Calculated properties

Task: estimate the r²SCAN+rVV10 result for CO3Pd (space group P-3m1, #164).
Answer: mass density 3.75 g cm⁻³, energy relative to the most stable decomposition products 149 meV/atom and cohesive energy 5.07 eV/atom